DFT results

orthorhombic Ru5Pt (space group Pmmn, no. 59), -0.75% biaxial strain in the (001) plane; DFT-r2SCAN; volume per atom: 13.7 A^3/atom
tetragonal SrAg2Zn2 (space group I4/mmm, no. 139); DFT-PBEsol; volume per atom: 21.0 A^3/atom